Calculated properties

Compound & Symmetry & Case & Theory & Average transverse strain [%] \\
\hline
tetragonal intermetallic TiRu$_{2}$Al & No. 123 & uniaxially strained by +1% along [001] & GGA-PBEsol & -0.264 \\